Calculated properties

Calculations on monoclinic (P21/c) HfO2 with La on 3.12% of the cation sites and F on 1.56% of the anion sites (stress-free, one quasi-random Hf31LaO63F cell) with DFT-r2SCAN (remark: not checked against measurements) yield a mean optical permittivity of 4.52.
Calculations on tetragonal P42/nmc Hf0.5Zr0.5O2 with Be substituting 3.12% of the cation sites and charge-compensating vacancies on 1.56% of the O sites (0% biaxial strain relative to the polar phase's (001) plane, lowest-energy orientation for this phase, one Zr16Hf15BeO63 SQS cell) with r2SCAN+rVV10 (remark: not checked against measurements; the tetragonal cell is distorted, and is tetragonal only on average) yield a mean optical permittivity of 4.82.